Task: estimate the HSE result for the Y(Hf)-H(i) associate in monoclinic HfO2 (charge +1, spin 1/2, about C1 symmetry, nucleus: Hf with 7 O at 2.04 to 2.23 Å, 2.14 Å from the atom with the most spin) (remark: the isotropic part lacks core polarization).
Answer: hafnium-177 hyperfine interaction tensor eigenvalue closest to zero -16.9 MHz, ¹⁷⁷Hf principal hyperfine coupling constant (middle by magnitude) -17.9 MHz and principal component of A(¹⁷⁷Hf) with the largest absolute value -19.7 MHz